HSE03 run on hexagonal HoH3O3(0001), film 3.5 angstroms in thickness finished: net moment = 0.6 μB/atom
DFT (PBEsol) run on iron cobalt nitride Fe6Co2N in I4/mmm, tetragonal, (101) surface plane, film 16.5 angstroms in thickness finished: net moment = 1.9 μB/atom
rVV10 run on MnTeMoO6 in P21212, orthorhombic, 2D sheet, 1L (remark: not the ground state) finished: net moment = 0.6 μB/atom
AM05 run on Ba3HfTiMnO9 in P3m1, trigonal finished: net moment = 0.2 μB/atom
HSE06 hybrid DFT run on manganese cobalt aluminum boride Mn2CoAl2B2 in Cmmm, orthorhombic, (100) surface plane, film 7.1 angstroms in thickness finished: net moment = 1.1 μB/atom
HSE06 hybrid DFT run on AgCrTe2 in R-3m, (10-10) surface, 5.7 Å film finished: net moment = 0.8 μB/atom
HISS run on Co2Ni2GeSi3 in Fmm2, orthorhombic finished: net moment = 0.3 μB/atom
SOGGA run on FeNi5 in P4/mmm, (101) surface, 11.9 Å film finished: net moment = 1.0 μB/atom